DFT results

Crystal & Symmetry & Method & W-site bond length averaged over the 4 nearest neighbours [Å] \\
\hline
V2W2C3 & C2/m & r2SCAN meta-GGA & 2.115 \\
CeWO$_4$ & C2/c, #15 & DFT (PBEsol) & 1.914 \\